## Hf2Nb2Mn6GaAl (10-11) [P-3m1]
DFT (r2SCAN) results
surface energy: 2.24 J/m^2

## CaLaMnC2 [Pnma]
DFT (r2SCAN) results
mass per unit volume: 4.92 g/cm³
energy above the convex hull of competing phases: 109 meV per atom
E_coh: 5.04 eV per atom
density of states at the Fermi energy: 0.30 per eV per atom